Compound  Space group  Theory  Volume [Å³ per atom]
NaCaLaN2  #156  r2SCAN+rVV10  17
NaBaGaH6  F-43m  r²SCAN  13